{"compound": "H2O2 adsorbed on α-cristobalite SiO2(101) with 2.4 OSiMe3 and 2.4 OH per nm²", "system": "coverage 0.61 per nm², intact", "method": "r2SCAN+rVV10", "remark": "not checked against measurements; one of several forms of this termination; at best metastable, as a reacted form is lower in r2SCAN+rVV10", "electronic adsorption energy ΔE_ads, exothermic negative [eV]": -0.83}
{"compound": "a-InGaZnO4 obtained at a quenching rate of 270 K ps⁻¹", "system": "Zn atom (bonded to 5 O; 3.82 Å from the defect) at interstitial H (charge -1; as H on metal; nearest metals Zn at 1.7 Å, In at 1.8 Å, Ga at 3.0 Å, Zn at 3.0 Å and Ga at 3.5 Å)", "method": "LAK on r2SCAN geometries", "remark": "such values missed their lab check; a learned potential made the glass; usually not the lowest form at this charge", "C_Q (e²qQ/h) of ⁶⁷Zn [MHz]": 21.8}